Simulation summary

According to DFT (LDA), HfO₂ (polar orthorhombic Pca2₁) doped with Sc on 6.25% of the cation sublattice and charge-balanced by vacancies on 1.56% of O sites ((111) film at +2% biaxial strain, one quasi-random Hf30Sc2O63 cell, single domain, axis 1 the long one and 3 along the polarization as counted from fluorite) (remark: not checked against measurements) has an elastic constant C11 of 357 GPa, an elastic constant C22 of 391 GPa, an elastic constant C33 of 394 GPa, an elastic constant C23 of 126 GPa, an elastic constant C13 of 106 GPa and an elastic constant C12 of 135 GPa. At the r2SCAN + spin-orbit coupling level, Pt₂Si₃ (platinum silicide) in #194 (r2SCAN structure) shows an average carrier speed at the Fermi level of 9.15 ×10⁵ m/s. At the DFT-r2SCAN level, YCu₂Si₂ (yttrium copper silicide) in #139 (remark: not checked against measurements) shows an aa component of the squared intraband plasma frequency, (ħω_p,aa)² of 25.6 eV² and a c-axis Drude plasma energy squared of 25.6 eV². At the r2SCAN+rVV10 level, tricarbonyl(trimethylenemethane)ruthenium adsorbed on amorphous WO₃ surface bearing 4.1 OH groups per square nanometer, a model of the native oxide on W metal (1.46 nm² cell) (remark: one patch of a glass that a learned potential made) shows a minimum O(molecule)–H(surface) distance of 2.15 Å and a Bader charge of the adsorbate of 0.05 e. At the rev-vdW-DF2//r2SCAN+rVV10 level, the etch step (*Si)2(*SiCl)GeCl + Cl2(g) → (*Si)(*SiCl)GeCl2 + *SiCl (Cl2 breaking the Ge-Si back bond; Ge in place of the reacting Si atom) on Si(100)-(2×1), with one Cl on each dimer atom (1.18 nm² cell) (remark: not checked against measurements) shows an E_ads of the reactant prior to reaction (more negative = stronger binding) of -0.17 eV and a product energy with respect to the separated reactants of -1.22 eV. At the transition-state theory on ωB97M-V//r2SCAN+rVV10 level, tricarbonyl(trimethylenemethane)ruthenium adsorbed on a full inhibitor layer of benzotriazole (bound by benzotriazole + OH* → C6H4N3* + H2O; 2.1 per nm²) on amorphous SiO2 with 4.1 OH per nm² (1.45 nm² cell, gas at 10 Pa) (remark: not checked against measurements; one patch of a glass that a learned potential made; the slab has a lower form; with estimated vibrations) shows a log10(θ) at adsorption-desorption equilibrium for the intact molecule, 250 °C, reactions ignored of -6.1. According to r2SCAN with HSE06 band edges, the Mo_Zr defect in ZrO₂ (zirconium oxide) in #137 (with the pure elements as reservoirs) (remark: not checked against measurements) has a formation energy for EF in the middle of the band gap of 5.33 eV and a defect charge state q (EF at midgap) of 2 e. At the DFT-r2SCAN level, an In atom (with a share of the trapped electrons; neighbours O at 2.15, 2.20 and 2.22 Å; nearest metal In at 2.85 Å; 2.95 Å from the defect) at interstitial H (charge -1; as a hydroxyl; nearest metals Ga at 2.7 Å, In at 2.8 Å, In at 2.8 Å, Zn at 2.9 Å and In at 2.9 Å) in non-crystalline InGaZnO₄ (remark: a learned potential made the glass; it may ionize in a larger cell; metals trap two of the electrons, and in HSE06 such forms are almost never as stable as charge +1) shows an excess s-electron population in the atomic sphere over that of the same atom in the absence of the defect of 0.21. At the r2SCAN+rVV10 level, vacancy-compensated N-doped tetragonal ZrO₂ (P42/nmc), with N on 3.12% of anion sites and vacancies on 1.56% of O sites (clamped to the polar phase's (111) plane at -2% biaxial strain, in its own lowest orientation, Zr32O61N2 cell) (remark: this method missed its lab check) shows a mean static k value at fixed strain of 48.3, a static ε^S33 in the film frame, fourfold axis at ~55° to the film normal of 68.2, a minimum principal value of the static relative permittivity tensor at fixed strain of 19.6, an ε2^S (static, ε1^S ≤ ε2^S ≤ ε3^S, principal values) of 36.8 and a maximum principal value of the clamped static dielectric tensor (constant strain) of 88.6. According to r2SCAN+rVV10//rev-vdW-DF2, the dissociation of SiH₂N(C(CH₃)(NCH₃))(CH₃)* into Me-amd* and SiH₂* on Ir(111) (Me-amd: N,N'-dimethylacetamidinate) (remark: the same calculation in rev-vdW-DF2 missed its lab check) has an ETS − EIS, with the adsorbed reactant as initial state of 0.98 eV. According to rev-vdW-DF2, CH₃CCHC/θ-CuAl₂(001) (Al-terminated) (remark: the surface itself rearranges) has a net Bader charge of the adsorbate of -2.71 e, a work-function difference between the surface with and without the adsorbate, one adsorbate per 1.46 nm² of 0.06 eV and an ω_max of the adsorbate (harmonic) of 2963 cm⁻¹. According to DFT-HSE06, the P_Al defect in AlAs (aluminum arsenide) has a double donor level (+1/+2) above Ev of 0.83 eV, a double donor level (+1/+2) below Ec of 1.25 eV, a donor level (0/+1) above Ev of 1.24 eV, a donor level (0/+1) below Ec of 0.85 eV, an acceptor level (-1/0) above Ev of 1.95 eV and an acceptor level (-1/0) below Ec of 0.14 eV. At the r2SCAN with a full core hole level, an O atom (of a hydroxyl; neighbours Zn at 2.03 Å (which has 4 O), Zn at 2.07 Å (4 O), In at 2.27 Å (6 O); H at 0.988 Å; 0.99 Å from the defect) at interstitial H (charge +1; as a hydroxyl; nearest metals Zn at 2.2 Å, Zn at 2.5 Å, Zn at 2.5 Å, In at 2.7 Å and Zn at 3.1 Å) in In-Ga-Zn oxide (amorphous, 1:1:2 metal atomic ratio) (1 eV broadening, energy scale calibrated to ZnO's measured peak) (remark: not checked against measurements; a learned potential made the glass) shows an O K-edge XANES peak cross-section (only peak) of 1.33 Mb. According to LAK on r2SCAN geometries, an In atom (bonded to 5 O at 2.04 to 2.28 Å) in amorphous ternary oxide containing indium and zinc in a mole ratio of 1 to 1 (defect-free, quenched sample 3) (remark: such values missed their lab check, which had only other elements; a learned potential made the glass) has a ¹¹⁵In nuclear quadrupole coupling constant (C_Q) of -381 MHz. At the r2SCAN + dilute-defect thermodynamics level, VSi₂ (vanadium silicide) in #180 (0.2 at.% excess V) (remark: this method missed its lab check on diffusion in compounds; a lower path may exist; uses lower magnetic states in which it wasn't relaxed) shows an effective Ea of diffusion by the V vacancy mechanism at 300 °C, basal plane, sum of formation and migration energies of 8.23 eV and a Q_eff ⊥ c (300 °C, Si antisite-vacancy pair, formation + migration) of 13.34 eV. According to B2GP-PLYP-D3(BJ)//ωB97X-D3(BJ), the gas-phase dissociative ionization e⁻ + RuCpMe → RuCp + CH3⁺ + 2 e⁻ (remark: not checked against measurements) has a minimum energy thermochemically required for the reaction at 0 K of 12.74 eV. At the r2SCAN + one-dimensional multiphonon theory with HSE06 coupling level, the Nb_Si defect in β-Si₃N₄ in #176 (net spin 0 μB at charge -3 and 1 μB at charge -4, in a metastable form at charge -3) (remark: one charge is never the lowest (negative U); an unsure charge correction; the repulsion is overstated; such values missed their lab check badly, and real capture can be far faster) shows an electron-capture cross section of the -3 charge state at 300 K, direct multiphonon process of 4.1e-23 cm². At the r2SCAN on HSE06 geometries level, the Hᵢ–N_C center in diamond (C) (charge +1, spin 1/2, about C3v symmetry, nucleus: C with 4 C at 1.52 to 1.54 Å, 3.66 Å from the atom with the most spin, mean of 3 alike) shows a net unpaired spin inside the atomic Voronoi polyhedron of 0.012 electrons. At the rev-vdW-DF2 level, Ru(PF₃)₅ on the (0001) surface of ruthenium precovered with 3.8 nitrogen atoms per nm² (1.59 nm² cell) shows a length of the longest Ru-P bond within the adsorbed species of 2.26 Å and a length of the longest F-P bond within the adsorbed species of 1.61 Å. At the HSE06 ΔSCF on r2SCAN geometries level, a Ga atom (neighbours O at 1.82, 1.89 and 1.90 Å; H at 1.55 Å; nearest metal Zn at 2.90 Å; 1.55 Å from the defect) at an O vacancy holding one H (charge +1; as H on metal; the missing O was bonded to 2 Ga and 1 Zn; nearest metals Ga at 1.8 Å, Zn at 2.3 Å, Ga at 2.3 Å, Zn at 3.1 Å and Ga at 3.1 Å) in In-Ga-Zn oxide (amorphous, 1:3:6 metal atomic ratio) (remark: not checked against measurements; a learned potential made the glass; without the cell's charged background, about 0.2 eV higher per unit of positive charge) shows a Ga 2p binding energy relative to the average for gallium in the defect-free film of -0.14 eV. According to HISS, a peroxide defect (q = +2) formed by hole self-trapping in amorphous Ga-Zn oxide with Ga:Zn = 1:1 (on atoms within a few Å of an O site at the top of the valence band, originally bonded to Zn at 1.86 Å, Ga at 1.97 Å, Zn at 2.01 Å, Zn at 2.01 Å) (remark: a learned potential made the glass; not checked against measurements, and a related check on crystals missed; a single hole may be bound too weakly; one site in one model) has an effective electron correlation energy (U) of -0.90 eV. At the a collision-limit estimate on r2SCAN-D4//PBE0-D3(BJ) level, the gas-phase reaction [Be(NEt2)2]2 → 2 Be(NEt2)2 (remark: not checked against measurements) shows an upper limit of log10 k∞ (k∞ in s⁻¹) at 200 °C of 0.8, an upper limit of log10 k∞ (k∞ in s⁻¹) at 300 °C of 4.5 and an upper limit of log10 k∞ (k∞ in s⁻¹) at 400 °C of 7.2. At the ωB97M-V//ωB97X-D3(BJ) level, the gas-phase dipolar dissociation e⁻ + Cr(CO)₄ → Cr(CO)₃⁻ + CO⁺ + e⁻ (remark: not checked against measurements; the double hybrid and the other functionals disagree; a ground state's spin is unsure) shows a minimum energy thermochemically required for the reaction at 0 K of 14.36 eV. At the DFT-HSE06 level, the N_Si defect in zinc-blende Si₀.₅Ge₀.₅ in #216 (an ordered alloy, charge 0, spin 1/2, about Td symmetry, nucleus: Ge with 1 N at 2.13 Å and 3 Si at 2.44 Å, with the most spin, mean of 4 alike) (remark: the isotropic part lacks core polarization) shows a ⁷³Ge principal hyperfine coupling constant of smallest magnitude of -34.0 MHz, an intermediate-magnitude principal value of the ⁷³Ge hyperfine tensor of -34.0 MHz and a germanium-73 hyperfine interaction along the principal axis of strongest coupling of -44.8 MHz. According to PBE0-D3(BJ)/SMD//B3LYP-D4, the aqueous cleavage of the Ga-Sb bond of Ga(OH)2(H2O)-SbH2 (a cluster model of GaSb) by HF (3 further explicit waters, etchant at 1 mol/L, a second alternative to the lowest path found, a path on which the metal first binds the new group) (remark: this method missed its lab check; the metal has fewer neighbors than in many solids, so may react far more easily than its film; the metal may hold too few waters; ωB97M-V's barriers on metals are below measured ones) has a maximum Gibbs energy rise from the reactants or any minimum to a later transition state at 25 °C of 131.2 kJ mol⁻¹. At the ωB97X-D3(BJ) level, the transition state for the gas-phase addition reaction MoO₂F₂ + HCl → MoO(OH)ClF₂ (singlet path) shows an imaginary frequency magnitude of 987 cm⁻¹ and a net Hirshfeld charge on the first reactant moiety of 0.15 e. According to HSE06 on r2SCAN+rVV10 geometries, Gd-doped layered hexagonal AlN (16.7% of cation sites, layers held flat) (clamped to the wurtzite phase's (0001) plane at 0% biaxial strain, one quasi-random Al40Gd8N48 cell) (remark: not checked against measurements; 4f levels left out) has a valence-band edge referenced to that of the wurtzite film, with anion-site alignment of 1.00 eV and a bottom of the conduction band relative to that in the wurtzite film after aligning at the anion sites of -0.30 eV. According to scalar-relativistic CCSD(T), a free pair of neutral carbon and scandium atoms (lowest electronic state found, relative to the separate atoms) (remark: not checked against measurements) has an interaction energy at a separation of 1.4 Å of 0.036 eV and an interaction energy at a separation of 1.5 Å of -1.281 eV. At the r2SCAN with HSE06 band edges + a polaron self-interaction correction level, the In_Sr defect in Aurivillius-phase SrBi₂Ta₂O₉ in #36 (in the growth that favours it most, with chemical potentials relative to the elements of -1.26 eV for In and -5.01 eV for Sr) (remark: not checked against measurements) shows a formation energy at the VBM for charge state 0 of 1.78 eV. According to DFT-PBEsol, Sc-substituted wurtzite AlN (8.33% cation-site substitution) ((0001) film at -2% biaxial strain, one quasi-random Al44Sc4N48 cell) (remark: not checked against measurements) has a low-frequency dielectric constant for E ⊥ c, clamped cell of 8.45 and a c-axis static dielectric constant, strain-clamped of 10.08. At the r2SCAN ΔSCF on HSE06 geometries level, a Hf atom (bonded to 7 O at 2.05 to 2.44 Å; 2.5 Å into the amorphous HfO2 from the interface) in a stack of Ge(001)–HfO₂ interface (remark: atoms' shifts narrowly missed their lab check; one small model of the interface; the frozen core made Hf's shifts 21% too large in test molecules) shows a Hf 4f BE shift (reference: mean peak position inside the amorphous HfO₂ film) of 0.36 eV. At the DFT-PBEsol level, the Al_Ag defect in Ag (remark: this method missed its lab check) shows a principal value of the isotropic elastic dipole tensor, P (positive = expansive) of -1.0 eV.